MgZnO2 (Pmc21) with Ta on 6.25% of the Zn sites (1.3×10²¹ cm⁻³), ordered alloy, periodic array of neutral dopants, at the undoped r2SCAN lattice, site symmetry m, no spin-orbit coupling
functional: TASK on r2SCAN geometries
remark: not checked against measurements; another form is close in energy, and other methods may prefer it; dopant states pin the Fermi level, so the carrier count is an estimate
mean energy of the second-lowest Ta d level in the conduction band above the valence band edge: 5.03 eV
bottom of the second-lowest Ta d level in the conduction band above the valence band edge: 4.90 eV
top of the second-lowest Ta d level in the conduction band above the valence band edge: 5.28 eV
occupancy of the second-lowest-energy Ta d-like state in the CB: 0.0 %
Ta site projection of the second Ta d-derived level from the bottom of those in the conduction band: 71 %